We ran r²SCAN+rVV10 on the reaction Mg* + GeCl4(g) → [1 Ge in Mg's place, with 2 Cl adsorbed]* + MgCl2(g) at a top Mg atom (originally bonded to 5 O) on clean MgO(100) (1.41 nm² cell) (remark: not checked against measurements) and found that its energy of reaction for the conversion is 0.49 eV.
When S on Si's site next to interstitial Ni in diamond cubic Si (space group Fd-3m) (net spin 0 μB at charge 0 and 1 μB at charge -1, in a metastable form at charge 0) is calculated with DD-r²SCAN (remark: it has rearranged away from the named sites; such barriers missed their lab check, and real ones can be far lower), the Marcus barrier for electron capture in charge state 0 is 0.29 eV and the hole capture barrier from Marcus theory (initial charge state -1) is 0.92 eV.
We ran DFT-r2SCAN on a Zn atom (bonded to 4 O; 2.53 Å from the defect) at interstitial H (charge -1; as a hydroxyl; nearest metals Zn at 2.3 Å, Zn at 2.5 Å, Zn at 2.6 Å, In at 2.7 Å and Zn at 3.0 Å) in amorphous In-Zn oxide (In:Zn = 1:3) (remark: not checked against measurements; a learned potential made the glass; it may ionize in a larger cell; metals trap two of the electrons, and in HSE06 such forms are almost never as stable as charge +1; without the cell's charged background, about 0.2 eV higher per unit of positive charge; with the core hole its sign may differ) and found that its initial-state Zn 1s core-level binding energy shift relative to the Zn average in the defect-free film is 0.28 eV and its initial-state chemical shift of the Zn 1s XPS binding energy from the same atom's defect-free value is -0.05 eV.
We ran DFT-r2SCAN on interstitial H in amorphous In-Sn oxide (In:Sn = 9:1) (charge -1, as a hydroxyl whose O is bonded to In at 2.11 Å, In at 2.16 Å, with the next O 1.68 Å from H) (remark: a learned potential made the glass; this method's wavenumbers just missed their lab check) and found that its harmonic vibrational frequency of the O-H stretch is 3172 cm^-1, its length of the O–H bond is 0.990 angstrom and its QTAIM charge of H is 0.61 e.
We ran ωB97M(2)//PBE0-D3(BJ) on the gas-phase reaction Pb(NEt2)4 → Pb(NEt2)3 + NEt2 (remark: not checked against measurements) and found that its bond dissociation enthalpy (BDE) at 298 K is 131.4 kJ mol⁻¹.
When a wurtzite AlN(0001) capacitor with Re(0001) electrodes under short-circuit boundary conditions (8 cation planes thick, hcp Re strained to fit the film, abrupt single-domain model) is calculated with TASK on r²SCAN+rVV10 geometries (remark: the same calculation in HSE06 missed its lab check), the electron barrier height for polarization directed away from the interface is 3.40 eV, the electron barrier height for polarization directed toward the interface is 3.63 eV, the p-type SBH (polarization away from the interface) is 2.62 eV and the hole SBH at the interface on the head side of the polarization vector is 2.39 eV.
We ran DFT-PBEsol on the Al vacancy on Li-terminated L12 Al3Li(100) (top atoms shifted to the lowest form found in the cut's own cell) (remark: not checked against measurements; this form of the face wouldn't be stable in equilibrium) and found that its E$_{f}$,eff (300 °C, stoichiometric bulk reference) is -0.07 eV.
When H interstitial near the amorphous SiO$_{2}$/amorphous InGaZnO$_{4}$ interface (4.1 Å into the amorphous SiO2 from interface 2, bonded to 1 O at charge +1, bonded to 1 Si at charge -1) is calculated with HISS (remark: one site in one model; a metastable level in HSE06; not converged with the cell's size; the same calculation in HSE06 missed its lab check), the Fermi level above the amorphous InGaZnO$_{4}$ VBM at which charge states 0 and -1 have equal formation energy is 2.95 eV.
When the reaction AlH(CH3)* → Al(CH3)* + H* on Al/Rh-terminated RhAl(110) is calculated with RPBE//rev-vdW-DF2 (remark: a bond is so stretched that an adsorbate may be little more than its pieces), the activation barrier relative to the adsorbed reactant is 0.03 eV.
When the aqueous cleavage of the Si-N bond of Si(NH2)3-NH2 (a cluster model of silicon nitride) by HF with H3PO4 (3 further explicit waters, etchant at 1 mol/L, its parts already together, associative path) is calculated with PBE0-D3(BJ)/SMD//B3LYP-D4 (remark: this method missed its lab check; ωB97M-V's Si-N barriers are far below those from measured etch rates), the largest free energy barrier at 25 °C measured from the reactants or any preceding on- or off-pathway minimum is 109.7 kJ mol⁻¹ and the log10 of the Eyring rate constant per bond (s⁻¹) at 25 °C and 1 M preassociated etchant is -6.4.
When a surface N atom (bonded to H and Si, and to Zr of the adsorbate; accepting an H bond from N; 0.1 Å above the adsorbate-free surface's top heavy atom) beside the adsorbed product of the step N-H* + Zr(NMe2)4 → N-Zr(NMe2)3* + HNMe2 on β-Si$_{3}$N$_{4}$(0001) surface with 6.0 NH$_{2}$ and 6.0 NH groups per nm² (coverage 0.67 per nm²) is calculated with r²SCAN ΔSCF on r²SCAN+rVV10 geometries (remark: its lab check passed, but had no case like this; the product may have lower forms), the N 1s BE (vs. E$_{vac}$ of the adsorbate-free surface, one-point calibration to experiment) is 400.12 eV, the nitrogen 1s core-electron binding energy shift (ΔCEBE) from the same level in the substrate is -0.30 eV, the initial-state part of BE(N 1s) − BE(substrate N 1s) is -0.30 eV and the final-state (screening) contribution to the N 1s binding energy shift from the substrate line is 0.00 eV.
When a stack of SiO2 on Si(001) under 1.5% biaxial compression (interface 2) is calculated with TASK (remark: one small model of the interface; the same calculation in HSE06 missed its lab check), the valence band offset, E$_{VBM}$(Si) − E$_{VBM}$(a-SiO$_{2}$) is 3.94 eV and the CB offset for electrons in silicon at the barrier of amorphous SiO$_{2}$, E$_{C}$(a-SiO$_{2}$) − E$_{C}$(Si) is 3.75 eV.
When adsorbed NO on the Co/Si-terminated (100) surface of CoSi (1.17 nm² cell) is calculated with RPBE//rev-vdW-DF2 (remark: not checked against measurements; the surface itself rearranges), the average binding energy per adsorbate at 10.2 per nm², with negative meaning bound is -1.16 eV.
When the reaction [C6H6N]* + Hf(MeCp)2Me(OMe) → Me* + [C6H6N]Hf(MeCp)2(OMe) (Hf(MeCp)2Me(OMe) = methoxo(methyl)bis(methylcyclopentadienyl)hafnium) at a full inhibitor layer of aniline (bound by aniline + OH* → C6H6N* + H2O; 4.2 per nm²), less one molecule per cell, on a-HfO$_{2}$ (6.7 OH/nm²) (1.19 nm² cell, gas at 10 Pa) is calculated with transition-state theory on ωB97M-V//r²SCAN+rVV10 (remark: not checked against measurements; one patch of a glass that a learned potential made; with estimated vibrations), the log10 of the net turnover frequency in s⁻¹ at 150 °C, neglecting competing reactions is -18.2, the log10 of the net turnover frequency in s⁻¹ at 250 °C, neglecting competing reactions is -15.5 and the log10 of the net turnover frequency in s⁻¹ at 350 °C, neglecting competing reactions is -13.6.
When the Ti(HBr)(NH)Br* fragmentation step giving Ti(NH)Br* + HBr* on a TiN(100) slab with an N/Ti mixed termination is calculated with r²SCAN+rVV10//rev-vdW-DF2 (remark: the same calculation in rev-vdW-DF2 missed its lab check; freeing the products takes more than this barrier; a reactant or product has no intact minimum), the activation barrier relative to the adsorbed reactant is 0.04 eV.
We ran r²SCAN-D4/SMD//B3LYP-D4 on the aqueous cleavage of the Si-N bond of SiF2-NH in the ring SiF2NH(SiH2NH)2 (a cluster model of silicon nitride) by F⁻ (3 further explicit waters, etchant at 1 mol/L, associative path) (remark: this method missed its lab check; the change with temperature is unreliable; ωB97M-V's Si-N barriers are far below those from measured etch rates) and found that its lg(k/s⁻¹) per bond from Eyring theory at 80 °C and c(etchant) = 1 mol/L is 0.6.